DFT-PBEsol gives β-cupric pyrophosphate (under biaxial strain of -0.5% in the (100) plane) (remark: not the ground state) a longest distance from Cu to its first shell of neighbours of 1.973 Å and a strain normal to the (100) plane of 0.368 %.